We ran RPBE at r2SCAN's lattice on Al on Si's site next to S on O's site in α-quartz SiO2 in P3221 (charge 0, C1 symmetry) and found that its average Al–O bond length over 3 bonds to the defect Al is 1.720 Å.